DFT results

Calculations on PuOs2Si2 in I4/mmm with MACE-MPA-0 (machine-learned potential) yield a volume per atom of 17.2 Å3/atom.